hexagonal Co (cobalt) [P6_3/mmc, No. 194], (0001) cleavage through a layer of substitutional Ti on Co sites, Ti coverage 4.78 atoms nm⁻² or 1 per 4 primitive 1×1 cells, no net cell charge, cleavage through a 1.98 Å interlayer gap by DFT (PBEsol) (remark: not checked against measurements) -> change in the work of rigid separation from the pure host value, per titanium atom -0.02 eV, ideal cleavage strength (rigid separation) 35.0 GPa, relative change in cohesive strength (peak traction) vs. the pure crystal -3.6 %
cubic Al (aluminum) [Fm-3m, No. 225], (111) cleavage through a layer of substitutional Ti on Al sites, Ti coverage 3.63 atoms nm⁻² or 1 per 4 primitive 1×1 cells, no net cell charge, cleavage through a 2.30 Å interlayer gap by r2SCAN+rVV10 on r2SCAN geometries (remark: not checked against measurements) -> change in the work of rigid separation from the pure host value, per titanium atom 0.43 eV, maximum traction under rigid separation (estimated at the r2SCAN peak-traction opening) 15.6 GPa, estimated change in peak cohesive stress (σ_max − σ_max,pure)/σ_max,pure at the r2SCAN peak-traction opening 11.7 %
hexagonal Ru (ruthenium) [P6_3/mmc, No. 194], (0001) cleavage through a layer of substitutional Ti on Ru sites, Ti coverage 3.95 atoms nm⁻² or 1 per 4 primitive 1×1 cells, no net cell charge, cleavage through a 2.13 Å interlayer gap by DFT (r2SCAN) (remark: not checked against measurements) -> change in the work of rigid separation from the pure host value, per titanium atom -0.20 eV, ideal cleavage strength (rigid separation) 37.8 GPa, relative change in cohesive strength (peak traction) vs. the pure crystal -4.6 %